Crystal  Case  Theory  Remark  Result
tetragonal (P42/nmc) Hf0.5Zr0.5O2:Zn with Zn at a cation-site fraction of 6.25% and compensating V_O at an O-site fraction of 3.12%  fully relaxed Hf15Zr15Zn2O62 supercell, one special quasi-random structure  HSE06  the same calculation in r2SCAN+rVV10 missed its lab check  one third of the trace of the static dielectric tensor at fixed strain 43.1; lowest principal static κ at fixed strain 19.9; intermediate principal component of the static permittivity tensor (clamped) 40.4; highest principal static k value at fixed strain 68.9
polar orthorhombic (Pca21) ZrO2 with Ba on 3.12% of the cation sites and compensating vacancies on 1.56% of the O sites  (111) film at +2% biaxial strain, one quasi-random Zr31BaO63 cell  r2SCAN  not checked against measurements  one third of the trace of the static dielectric tensor at fixed strain 29.1; κ along the surface normal of the film (static, fixed strain) 27.6; average ion-clamped dielectric constant ε∞ 4.98; long-axis (a) static dielectric constant, strain-clamped 23.5; ε22(0), electronic plus ionic, at fixed strain 31.0; clamped static relative permittivity along the polar axis c 32.8
polar Pca2₁ phase of ZrO2 with 3.12 cat.% Mn and compensating vacancies on 1.56% of O sites  fully relaxed Zr31MnO63 supercell, one special quasi-random structure  LDA  -  one third of the trace of the static dielectric tensor at fixed strain 24.7; long-axis (a) static dielectric constant, strain-clamped 21.1; ε22(0), electronic plus ionic, at fixed strain 26.2; clamped static relative permittivity along the polar axis c 26.6
Hf0.5Zr0.5O2 with the tetragonal P42/nmc structure  in-plane lattice fixed to the polar phase's (011) plane at -3% biaxial strain, most stable orientation of this phase, one Hf16Zr16O64 special quasirandom structure  r2SCAN  the same calculation in r2SCAN+rVV10 missed its lab check; the tetragonal cell is distorted, and is tetragonal only on average  one third of the trace of the static dielectric tensor at fixed strain 19.1; zero-frequency out-of-plane permittivity, strain-clamped, with the fourfold axis roughly 45° from the film normal 15.0; lowest principal static κ at fixed strain 13.9; intermediate principal component of the static permittivity tensor (clamped) 20.6; highest principal static k value at fixed strain 22.8
rutile TiO2 supercell (8 formula units) with 1 Al substituting for Ti and 1 F for O  most energetically favorable configuration examined, (001) film with 0% biaxial misfit strain, symmetry Cm, ideal rutile parent-cell axes a ≤ b, constant-strain monodomain response at 0 K  LDA  the same calculation in r2SCAN+rVV10 missed its lab check; undoped rutile TiO2 comes out much too soft  orientationally averaged static dielectric constant 94.8; static dielectric constant εs normal to the film plane 114; a-axis static dielectric constant 85.2; zero-frequency dielectric constant for E ∥ b 85.2; static permittivity parallel to the c axis 114
tetragonal P42/nmc ZrO2 with Y and V substituting 9.38% and 9.38% of the cations, respectively  fully relaxed Zr26Y3V3O64 supercell, one special quasi-random structure  HSE06  the same calculation in r2SCAN+rVV10 missed its lab check  one third of the trace of the static dielectric tensor at fixed strain 37.3; lowest principal static κ at fixed strain 25.0; intermediate principal component of the static permittivity tensor (clamped) 38.3; highest principal static k value at fixed strain 48.6
tetragonal (P42/nmc) HfO2:Sc with Sc at a cation-site fraction of 6.25% and compensating V_O at an O-site fraction of 1.56%  in-plane lattice fixed to the polar phase's (111) plane at -3% biaxial strain, most stable orientation of this phase, one Hf30Sc2O63 special quasirandom structure  r2SCAN  the same calculation in r2SCAN+rVV10 missed its lab check; the tetragonal cell is distorted, and is tetragonal only on average  one third of the trace of the static dielectric tensor at fixed strain 20.7; zero-frequency out-of-plane permittivity, strain-clamped, with the fourfold axis roughly 55° from the film normal 17.4; lowest principal static κ at fixed strain 15.9; intermediate principal component of the static permittivity tensor (clamped) 20.1; highest principal static k value at fixed strain 26.0
tetragonal P42/nmc ZrO2 containing 6.25 Sr atoms per 100 cation sites and 3.12 compensating vacancies per 100 O sites (dopants successively filling adjacent cation sheets normal to the polar phase's [010] direction)  Zr30Sr2O62 cell at its equilibrium lattice parameters  HSE06  the same calculation in r2SCAN+rVV10 missed its lab check  one third of the trace of the static dielectric tensor at fixed strain 36.4; lowest principal static κ at fixed strain 32.1; intermediate principal component of the static permittivity tensor (clamped) 38.3; highest principal static k value at fixed strain 38.8
anatase TiO2 with 4 interstitial H and 1 Ti vacancy in 16 formula units  lowest arrangement found, stress-free, space group P-4, the ideal anatase cell's axes a ≤ b, single domain at 0 K and fixed strain  r²SCAN+rVV10 with PBEsol's Born charges and ε∞  this method missed its lab check  orientationally averaged static dielectric constant 48.4; a-axis static dielectric constant 60.6; zero-frequency dielectric constant for E ∥ b 60.6; static permittivity parallel to the c axis 24.1
polar Pca2₁ phase of ZrO2 with 6.25 cat.% Pb and compensating vacancies on 3.12% of O sites  fully relaxed Zr30Pb2O62 supercell, one special quasi-random structure  PBEsol  -  one third of the trace of the static dielectric tensor at fixed strain 27.4; long-axis (a) static dielectric constant, strain-clamped 24.3; ε22(0), electronic plus ionic, at fixed strain 28.3; clamped static relative permittivity along the polar axis c 29.5
perovskite SrTiO3 with 1 Sc_Ti and 1 Ta_Ti substitutions in 4 formula units  lowest-energy config. found, stress = 0, SG P1, pseudocubic a ≤ b ≤ c, single domain, 0 K, const. strain  r²SCAN+rVV10 with PBEsol's Born charges and ε∞  this method missed its lab check; functionals disagree over twofold along one direction; functionals disagree on how polar it is; the cell is polar, so this may be a frozen ferroelectric's response; its symmetry isn't settled; omits the quantum motion that keeps real SrTiO3 non-polar  orientationally averaged static dielectric constant 88.3; a-axis static dielectric constant 97.4; zero-frequency dielectric constant for E ∥ b 97.5; static permittivity parallel to the c axis 70.1
tetragonal (P42/nmc) HfO2 with Ti on 6.25% of the cation sites  clamped to the polar phase's (111) plane at -2% biaxial strain, in its own lowest orientation, one quasi-random Hf30Ti2O64 cell  LDA  the same calculation in r2SCAN+rVV10 missed its lab check; the tetragonal cell is distorted, and is tetragonal only on average  one third of the trace of the static dielectric tensor at fixed strain 23.9; zero-frequency out-of-plane permittivity, strain-clamped, with the fourfold axis roughly 55° from the film normal 17.7; lowest principal static κ at fixed strain 16.4; intermediate principal component of the static permittivity tensor (clamped) 20.3; highest principal static k value at fixed strain 35.1
Hf-doped SrTiO3 perovskite (1 Hf replacing Ti per 4 f.u.)  film: (001), lattice clamped to: SrVO3, space group: P4, axes: pseudocubic a ≤ b, single domain, 0 K, fixed strain  LDA  the same calculation in r2SCAN+rVV10 missed its lab check; for one orientation of the dopants; the cell is polar, so this may be a frozen ferroelectric's response; omits the quantum motion that keeps real SrTiO3 non-polar  orientationally averaged static dielectric constant 49.4; static dielectric constant εs normal to the film plane 39.6; a-axis static dielectric constant 54.2; zero-frequency dielectric constant for E ∥ b 54.2; static permittivity parallel to the c axis 39.6
tetragonal (P42/nmc) Hf0.5Zr0.5O2 with Gd on 6.25% of the cation sites and compensating vacancies on 1.56% of the O sites  clamped to the polar phase's (111) plane at +2% biaxial strain, in its own lowest orientation, one quasi-random Hf15Zr15Gd2O63 cell  LDA  the same calculation in r2SCAN+rVV10 missed its lab check; the tetragonal cell is distorted, and is tetragonal only on average  one third of the trace of the static dielectric tensor at fixed strain 33.8; zero-frequency out-of-plane permittivity, strain-clamped, with the fourfold axis roughly 55° from the film normal 29.2; lowest principal static κ at fixed strain 21.1; intermediate principal component of the static permittivity tensor (clamped) 37.2; highest principal static k value at fixed strain 42.9
tetragonal (P42/nmc) ZrO2 with Y on 6.25% of the cation sites, Ce on 3.12% of the cation sites and compensating vacancies on 1.56% of the O sites  stress-free, one quasi-random Zr29Y2CeO63 cell  HSE06  the same calculation in r2SCAN+rVV10 missed its lab check  one third of the trace of the static dielectric tensor at fixed strain 42.2; lowest principal static κ at fixed strain 22.4; intermediate principal component of the static permittivity tensor (clamped) 49.3; highest principal static k value at fixed strain 54.9
C-doped polar orthorhombic HfO2 (Pca2₁) with C on 6.25% of cation sites  fully relaxed Hf30C2O64 supercell, one special quasi-random structure  r²SCAN+rVV10  -  one third of the trace of the static dielectric tensor at fixed strain 19.8; long-axis (a) static dielectric constant, strain-clamped 18.0; ε22(0), electronic plus ionic, at fixed strain 20.0; clamped static relative permittivity along the polar axis c 21.4
polar Pca2₁ phase of ZrO2 with 6.25 cat.% Al and compensating vacancies on 1.56% of O sites  (001)-oriented film at +1% biaxial strain, single Zr30Al2O63 special quasirandom structure  r²SCAN+rVV10  not checked against measurements  one third of the trace of the static dielectric tensor at fixed strain 29.3; κ along the surface normal of the film (static, fixed strain) 36.4; average ion-clamped dielectric constant ε∞ 4.93; long-axis (a) static dielectric constant, strain-clamped 21.2; ε22(0), electronic plus ionic, at fixed strain 30.4; clamped static relative permittivity along the polar axis c 36.4
polar orthorhombic (Pca21) ZrO2 with Y on 3.12% of the cation sites and V on 3.12% of the cation sites  stress-free, one quasi-random Zr30YVO64 cell  LDA  -  one third of the trace of the static dielectric tensor at fixed strain 27.7; long-axis (a) static dielectric constant, strain-clamped 24.9; ε22(0), electronic plus ionic, at fixed strain 29.1; clamped static relative permittivity along the polar axis c 29.0
tetragonal P42/nmc phase of ZrO2 with Si on 3.12% of the cation sublattice and charge-uncompensated vacancies on 1.56% of the O sublattice  fully relaxed Zr31SiO63 supercell, one special quasi-random structure  HSE06  the same calculation in r2SCAN+rVV10 missed its lab check  one third of the trace of the static dielectric tensor at fixed strain 43.9; lowest principal static κ at fixed strain 20.5; intermediate principal component of the static permittivity tensor (clamped) 52.9; highest principal static k value at fixed strain 58.4
Ti-doped polar orthorhombic ZrO2 (Pca2₁) with Ti on 12.5% of cation sites  fully relaxed Zr28Ti4O64 supercell, one special quasi-random structure  HSE06  -  one third of the trace of the static dielectric tensor at fixed strain 34.5; long-axis (a) static dielectric constant, strain-clamped 23.2; ε22(0), electronic plus ionic, at fixed strain 36.5; clamped static relative permittivity along the polar axis c 43.9
polar Pca2₁ phase of HfO2 with 3.12 cat.% Ca and compensating vacancies on 1.56% of O sites  (111)-oriented film at -3% biaxial strain, single Hf31CaO63 special quasirandom structure  r²SCAN+rVV10  not checked against measurements  one third of the trace of the static dielectric tensor at fixed strain 20.1; κ along the surface normal of the film (static, fixed strain) 22.3; average ion-clamped dielectric constant ε∞ 4.69; long-axis (a) static dielectric constant, strain-clamped 17.5; ε22(0), electronic plus ionic, at fixed strain 20.5; clamped static relative permittivity along the polar axis c 22.2
t-phase (P42/nmc) HfO2 with La and Al dopants on 3.12% and 3.12% of the cation sites and compensating vacancies on 1.56% of the O sublattice  fully relaxed Hf30LaAlO63 supercell, one special quasi-random structure  LDA  the same calculation in r2SCAN+rVV10 missed its lab check; the tetragonal cell is distorted, and is tetragonal only on average  one third of the trace of the static dielectric tensor at fixed strain 27.4; lowest principal static κ at fixed strain 24.0; intermediate principal component of the static permittivity tensor (clamped) 25.9; highest principal static k value at fixed strain 32.1
tetragonal P42/nmc ZrO2 with La and Ta substituting 6.25% and 6.25% of the cations, respectively  in-plane lattice fixed to the polar phase's (001) plane at -2% biaxial strain, most stable orientation of this phase, one Zr28La2Ta2O64 special quasirandom structure  LDA  the same calculation in r2SCAN+rVV10 missed its lab check  one third of the trace of the static dielectric tensor at fixed strain 51.1; static relative permittivity perpendicular to the film (constant strain, fourfold axis normal to the film) 31.4; lowest principal static κ at fixed strain 29.3; intermediate principal component of the static permittivity tensor (clamped) 35.4; highest principal static k value at fixed strain 88.7
monoclinic (P21/c) ZrO2 with Gd on 6.25% and Si on 3.12% of cation sites and compensating vacancies on 1.56% of O sites  fully relaxed Zr29Gd2SiO63 supercell, one special quasi-random structure  r²SCAN+rVV10  -  one third of the trace of the static dielectric tensor at fixed strain 19.6; lowest principal static κ at fixed strain 16.8; intermediate principal component of the static permittivity tensor (clamped) 19.7; highest principal static k value at fixed strain 22.3
rutile TiO2  (100) film clamped to the lattice of SnO2, space group Pnn2, the ideal rutile cell's axes, single domain at 0 K and fixed strain  LDA  the same calculation in r2SCAN+rVV10 missed its lab check; the cell is polar, so this may be a frozen ferroelectric's response; undoped rutile TiO2 comes out much too soft  orientationally averaged static dielectric constant 47.7; static dielectric constant εs normal to the film plane 47.1; a-axis static dielectric constant 47.1; zero-frequency dielectric constant for E ∥ b 67.4; static permittivity parallel to the c axis 28.7
tetragonal (P42/nmc) ZrO2:Ga with Ga at a cation-site fraction of 6.25% and compensating V_O at an O-site fraction of 1.56%  in-plane lattice fixed to the polar phase's (111) plane at 0% biaxial strain, most stable orientation of this phase, one Zr30Ga2O63 special quasirandom structure  r2SCAN  the same calculation in r2SCAN+rVV10 missed its lab check  one third of the trace of the static dielectric tensor at fixed strain 47.9; zero-frequency out-of-plane permittivity, strain-clamped, with the fourfold axis roughly 55° from the film normal 44.6; lowest principal static κ at fixed strain 19.0; intermediate principal component of the static permittivity tensor (clamped) 58.2; highest principal static k value at fixed strain 66.4
Hf0.5Zr0.5O2:Ba,Ta (6.25 and 12.5 cat%, respectively) in the monoclinic P21/c phase  fully relaxed Hf13Zr13Ta4Ba2O64 supercell, one special quasi-random structure  PBEsol  -  one third of the trace of the static dielectric tensor at fixed strain 21.9; lowest principal static κ at fixed strain 17.6; intermediate principal component of the static permittivity tensor (clamped) 23.4; highest principal static k value at fixed strain 24.8
ZrO2 (polar orthorhombic, Pca2_1) co-doped with Gd on 12.5% and Si on 6.25% of cation sites, with charge-compensating vacancies on 3.12% of the O sublattice  fully relaxed Zr26Gd4Si2O62 supercell, one special quasi-random structure  HSE06  the polar phase is strongly distorted  one third of the trace of the static dielectric tensor at fixed strain 30.7; long-axis (a) static dielectric constant, strain-clamped 23.2; ε22(0), electronic plus ionic, at fixed strain 28.1; clamped static relative permittivity along the polar axis c 40.8
tetragonal P42/nmc ZrO2 with Y and Nb substituting 6.25% and 6.25% of the cations, respectively  in-plane lattice fixed to the polar phase's (001) plane at -2% biaxial strain, most stable orientation of this phase, one Zr28Y2Nb2O64 special quasirandom structure  r2SCAN  the same calculation in r2SCAN+rVV10 missed its lab check  one third of the trace of the static dielectric tensor at fixed strain 44.9; static relative permittivity perpendicular to the film (constant strain, fourfold axis normal to the film) 19.9; lowest principal static κ at fixed strain 19.9; intermediate principal component of the static permittivity tensor (clamped) 53.1; highest principal static k value at fixed strain 61.6
NaTaO3 with the perovskite structure  (001) film at -3% biaxial strain, space group Pna21, pseudocubic axes a ≤ b, single domain at 0 K and fixed strain  LDA  the same calculation in r2SCAN+rVV10 missed its lab check; the cell is polar, so this may be a frozen ferroelectric's response; the soft mode is very sensitive to the pseudopotentials  orientationally averaged static dielectric constant 101; static dielectric constant εs normal to the film plane 202; a-axis static dielectric constant 49.9; zero-frequency dielectric constant for E ∥ b 49.9; static permittivity parallel to the c axis 202
monoclinic Hf0.5Zr0.5O2, space group P21/c, with Ce substituted on 6.25% of the cation sublattice  in-plane lattice fixed to the polar phase's (001) plane at -2% biaxial strain, most stable orientation of this phase, one Hf15Zr15Ce2O64 special quasirandom structure  r²SCAN+rVV10  not checked against measurements  one third of the trace of the static dielectric tensor at fixed strain 18.5; static ε^S33 in the film frame, long axis along the normal and twofold axis in the plane 16.1; average ion-clamped dielectric constant ε∞ 4.89; lowest principal static κ at fixed strain 15.8; intermediate principal component of the static permittivity tensor (clamped) 19.3; highest principal static k value at fixed strain 20.5
Pca2₁ HfO2 with 6.25% Sc on cation sites and 3.12% F on anion sites  fully relaxed Hf30Sc2O62F2 supercell, one special quasi-random structure  LDA  -  one third of the trace of the static dielectric tensor at fixed strain 20.6; long-axis (a) static dielectric constant, strain-clamped 18.6; ε22(0), electronic plus ionic, at fixed strain 22.3; clamped static relative permittivity along the polar axis c 20.9